{"compound": "the reaction IrH* → Ir* + H* on Si-terminated IrSi(011) (axes b < a < c)", "method": "optB88-vdW//rev-vdW-DF2", "remark": "the same calculation in rev-vdW-DF2 missed its lab check", "forward activation barrier from the adsorbed reactant [eV]": 0.69}
{"compound": "elementary step cyclo[CCH₂CH₂CH(O)CHCH₂CH₂CH]* → cyclo[CCH(O)CH₂CH₂CCHCH₂CH₂]* + H* on the Rh(111) surface", "method": "r2SCAN+rVV10//rev-vdW-DF2", "remark": "the same calculation in rev-vdW-DF2 missed its lab check; the slab's lower magnetic state isn't used", "forward activation barrier from the adsorbed reactant [eV]": 0.16}
{"compound": "reaction cyclo[CH2CH2CH2CH2CH2CH2]* → cyclo[CH2CH2CH2CH2CH2CH]* + H* on Si-terminated TiSi(210) (axes b < c < a)", "method": "RPBE//rev-vdW-DF2", "remark": "the reactant is unbound in this method, so this means little", "forward activation barrier from the adsorbed reactant [eV]": 1.47}
{"compound": "CH₂CCHCH* → CHCHCCH* + H* on Ru(101̄5)", "method": "optB88-vdW//rev-vdW-DF2", "remark": "the same calculation in rev-vdW-DF2 missed its lab check", "forward activation barrier from the adsorbed reactant [eV]": 0.59}
{"compound": "the reaction AlH(Me-amd)* → Al(Me-amd)* + H* on Al/Rh-terminated RhAl(110)", "system": "Me-amd: N,N'-dimethylacetamidinate", "method": "r2SCAN+rVV10//rev-vdW-DF2", "remark": "the same calculation in rev-vdW-DF2 missed its lab check", "forward activation barrier from the adsorbed reactant [eV]": 0.06}
{"compound": "surface reaction Ir(CH₂CHCH₂)₂(CH₂CCH₂)_ads → Ir(CH₂CHCH₂)₂_ads + CH₂CCH₂_ads over Ir(211)", "method": "rev-vdW-DF2", "remark": "this method missed its lab check", "forward activation barrier from the adsorbed reactant [eV]": 0.10}
{"compound": "step c-[CH₂CH₂CH₂CHCHCH](ad) → chd(ad) + H(ad) on the (111) facet of Mo", "system": "chd: 1,3-cyclohexadiene", "method": "r2SCAN+rVV10//rev-vdW-DF2", "remark": "the same calculation in rev-vdW-DF2 missed its lab check", "forward activation barrier from the adsorbed reactant [eV]": 0.23}
{"compound": "reaction WCp2* → W(Cp)* + (Cp)* on W(110)", "method": "rev-vdW-DF2", "remark": "this method missed its lab check", "forward activation barrier from the adsorbed reactant [eV]": 0.92}
{"compound": "SiHCl₂* → SiCl₂* + H* on Ni/Si-terminated NiSi(111)", "method": "rev-vdW-DF2", "remark": "this method missed its lab check", "forward activation barrier from the adsorbed reactant [eV]": 0.32}
{"compound": "surface reaction Mo(N(CH₃)₂)(NH)(ads) → Mo(NH)(ads) + N(CH₃)₂(ads) on Mo/N-terminated β-Mo₂N(001)", "method": "optB88-vdW//rev-vdW-DF2", "remark": "the same calculation in rev-vdW-DF2 missed its lab check", "forward activation barrier from the adsorbed reactant [eV]": 1.68}
{"compound": "F atom transfer from adsorbed MoF₅ to the Si-terminated Mo₅Si₃(110) surface, leaving MoF₄*", "method": "RPBE//rev-vdW-DF2", "remark": "it probably has a faster way to split; the top lies below the separated reactants or products", "forward activation barrier from the adsorbed reactant [eV]": -0.01, "energy of the activated complex relative to the reactant in the gas phase [eV]": -1.19}
{"compound": "the reaction CH3NCH2* → CH3NCH* + H* on Si-terminated hexagonal MoSi2(10-11)", "method": "rev-vdW-DF2", "remark": "this method missed its lab check", "forward activation barrier from the adsorbed reactant [eV]": 0.94, "energy of the activated complex relative to the reactant in the gas phase [eV]": -1.03}